crystal	symmetry	case	functional	remark	N↑ − N↓ summed over all C atoms [electrons]	N↑ − N↓ summed over all N atoms [electrons]	N↑ − N↓ summed over all O atoms [electrons]	N↑ − N↓ summed over all Si atoms [electrons]
4H-SiC	P63mc	N on C's site next to interstitial O, 4H polytype, charge 0, spin 1/2, on the quasi-cubic site of C, about Cs symmetry	r2SCAN on HSE06 geometries	this charge is never the stable one	0.27	0.06	0.01	0.67